crystal; space group; system; functional; enthalpy of formation [eV per atom]; experiment
Li6TiI8; Fm-3m; -; r²SCAN; -1.28; -
In2Ni5Si4O16; C2/m; -; r2SCAN+U; -2.14; -
NbNBr; R-3m; -; r2SCAN+rVV10; -1.18; -
BaLiSb; P-6m2; -; GGA-PBE; -0.92; -
PdCsSb; P4/nmm; -; GGA-PBE; -0.42; -
La8I7; P-6m2; spin-paired calculation; r²SCAN; -1.10; -
Bi2Pb2Te5; P-3m1; -; r2SCAN+rVV10; -0.30; formation enthalpy -225 kJ/mol, or -0.259 eV/atom
ordered Mn2Ga0.5Al0.5; P4/mmm; -; GGA-PBEsol; -0.16; -